Computed values

Q: What does DFT (r2SCAN) give for Pca2₁ ZrO₂ with 6.25% Te on the cation sites (stress-free, one quasi-random Zr30Te2O64 cell, single domain, axis 1 the long one and 3 along the polarization as counted from fluorite) (remark: not checked against measurements)?
A: The piezoelectric constant d33 is -0.9 pm/V, the piezoelectric constant d31 is -4.3 pm/V, the piezoelectric constant d32 is -2.2 pm/V, the piezoelectric constant d15 is -3.7 pm/V, the piezoelectric constant d24 is 8.6 pm/V and the piezoelectric constant d33,f of a clamped film (along c) is -2.84 pm/V.

Q: What does DFT (PBEsol) give for Mo at the (10-13)[1-210] symmetric tilt grain boundary of hcp Ru (one solute atom per 0.67 nm²) (remark: only its sign in r2SCAN was checked against measurements)?
A: The Rice-Wang change in the work of separation per solute atom (negative if embrittling) (solute left where the cleavage finds it) is 0.22 eV.